Within HSE06, VMnPt4Al2 (space group P4mm) is found to have a density of states within about 0.4 eV of the Fermi level of 0.236 states/eV per atom and a largest spin moment on one atom of 4.247 μB.

carbon ditelluride (space group Pbcn, No. 60) (external pressure of 0.5 GPa) was studied in GW (G0W0@HSE06), where its theoretical smallest direct gap equals 1.830 eV.

Within SevenNet-0 (machine-learned potential), VNi (space group Pmma, No. 51) is found to have a lowest optical phonon at the zone centre (negative if imaginary) of 39.52 cm⁻¹.

Within SevenNet-0 (machine-learned potential), Ag$_{5}$BiO$_{5}$ (space group C2/m, No. 12) is found to have an energy of formation of -0.36 eV/atom.

GaAlNBi (space group P3m1, No. 156) was studied in PET-MAD-S 1.6 (machine-learned potential) (remark: without LO-TO splitting), where its top optical phonon equals 625 cm-1.

Within PBEsol, K$_{2}$PuCl$_{6}$ (space group C2/m, No. 12) (remark: without LO-TO splitting) is found to have a top optical phonon of 291 cm-1.

Within PBEsol, Ca$_{2}$Ni$_{2}$Cu (space group Immm, No. 71) is found to have a volume of 17.8 Å³/atom.

PbZn$_{4}$SSe$_{4}$ (space group I$\bar{4}$m2, No. 119) was studied in r2SCAN, where its theoretical smallest direct gap equals 1.788 eV.

Ag$_{2}$Al$_{3}$ (space group P$\bar{3}$m1, No. 164) was studied in optB86b-vdW, where its theoretical band gap equals 0.00 eV.

Within r²SCAN+D3(BJ), C$_{4}$H$_{7}$I$_{2}$NS$_{2}$ (space group Cc, No. 9) (external pressure of 2.5 GPa) is found to have a lowest optical phonon at the zone centre (negative if imaginary) of 44.41 cm⁻¹.

Within PET-MAD-S 1.6 (machine-learned potential), Ta4Ru5Ag (space group C2/m) is found to have a lowest optical phonon at the zone centre (negative if imaginary) of 74.77 cm⁻¹.

Within PBEsol, BaAl$_{2}$Ga$_{2}$O$_{7}$ (space group P6$_{3}$/m, No. 176) (external pressure of 1.5 GPa) is found to have a volume of 12.1 Å³/atom.